Formula; Space group; Case; Theory; Remark; Surface energy [J/m2]
Cs2 Hg2 Mg1 S4(031) surface; Ibam; -; r2SCAN+rVV10; -; 0.3
Li3Fe4Ir8Si; Pm-3m; (100) surface; r2SCAN meta-GGA; -; 2.4
Ag8 N16 Nb1 P7(111) surface; P-4; -; r2SCAN meta-GGA; may be polar; 1.4
Nb5 Te2 Tl2(001) surface; P4/mmm; alternative slab cut; r2SCAN+rVV10; -; 0.4
C6 Mo7(001) surface; Imm2; -; DFT (PBEsol); -; 1.7
Al1 La1 O6 Si1 Sr1(110) surface; F-43m; -; r2SCAN meta-GGA; -; 1.6
K7 Li1 O12 Pb8(21-31) surface; R3; -; r2SCAN meta-GGA; -; 0.5
Hf3 Ni4 Si4(510) surface; Immm; nonmagnetic calculation; r2SCAN meta-GGA; -; 2.2
quaternary Heusler MnCoNiSn(331) surface; -; -; r2SCAN meta-GGA; -; 1.8
As1 Pt3 Te2(001) surface; Cmcm; -; r2SCAN meta-GGA; -; 0.3
Au6 Bi4 Fe1 Hg1 Sb12(01-12) surface; R-3; -; r2SCAN meta-GGA; -; 0.4
SrCa2SnTe4; Fmm2; (100) surface; r2SCAN meta-GGA; -; 0.3
B1 Ni1 W1(001) surface; C2/m; nonmagnetic calculation; r2SCAN meta-GGA; -; 3.3
Ca3 Se6 Si2(010) surface; C2/m; -; r2SCAN meta-GGA; -; 0.3
Ge3 Sn1 Te4(0001) surface; R3m; -; r2SCAN+rVV10; -; 0.4
Mg1 O9 Zr4(601) surface; C2/m; -; r2SCAN meta-GGA; may be polar; 1.4